Calculated properties

r2SCAN+rVV10 predicts that Y3In intermetallic in P63/mmc has a formation energy per atom of -0.36 eV atom⁻¹.

r²SCAN gives MnW23N48 in C222 a formation energy per atom of -0.25 eV atom⁻¹.